Simulation summary

Ga₃Al₃P₄As₂ (space group P4̄m2), Hg on the Ga site (next to 4 As), 1 of 12 replaced by r2SCAN+rVV10 (remark: doubtful) → cell spin magnetic moment 0.331 Bohr magnetons, maximum site-projected spin moment 0.042 Bohr magnetons
SrAg₂Te₂ (space group I4/mmm) by HLE17 → hole effective mass mh* harmonically averaged over directions 0.506 m_e
Hf₂Au₃ (space group P4/nmm), (100) slab, film thickness 7.0 Å by r2SCAN+SOC → electronic density of states near the Fermi level (within about 0.2 eV) 0.552 states/eV per atom
ordered Ba₀.₅Sr₀.₂₅Ca₀.₂₅ (space group F4̄3m), Sc on the Ca site, 1 of 8 replaced by r²SCAN → energy of substitution 1.14 eV
Ba₅Ga₂Bi₅ (space group C2/m), (110) slab, film thickness 4.5 Å by HSE → electronic density of states near the Fermi level (within about 0.2 eV) 0.369 states/eV per atom
L12 Ni3Fe (space group Pm-3m), Ti substituting for Ni, 1 in 24 by GGA-PBEsol (remark: doubtful) → unit-cell edge length a 3.503 Å, avg. dopant–NN distance (12 neighbors) 2.514 Å, atomic volume change ΔΩ/Ω0 1.209 %
Au₅Ag₂ (space group C2/c) by HISS → calculated electronic band gap 0.00 eV
TiIrAu, (100)-oriented film, thickness ≈ 13 Å, indices referred to the ordered cell, Cu substituted for the outermost Au by r²SCAN → electron work function 4.57 eV
BaAu₂AgGa (space group I4̄m2), neutral vacancy on the Au sublattice, cell size N_atoms = 25 by r²SCAN → mean outward relaxation of the nearest neighbours around the defect -0.159 Å, maximum displacement of a host atom from its unrelaxed position 0.798 Å
MnIr₄ (space group I4/m), (001) slab, film thickness 7.6 Å by HSEsol (remark: not the ground state) → total magnetic moment per atom 0.61 μB/atom
Hf₆CN₅ (space group R3̄), P on the N site (site 1 of 3), 1 of 20 replaced by mTASK → electronic density of states near the Fermi level (within about 0.4 eV) 0.185 states/eV per atom
YAgSeTe (space group Cmm2), neutral vacancy on the Y sublattice (next to 4 Se and 2 Te), 32-atom host supercell, chemical potentials taken from the elemental phases by PET-OMat-S+D3(BJ) (machine-learned potential) → defect formation energy 5.95 eV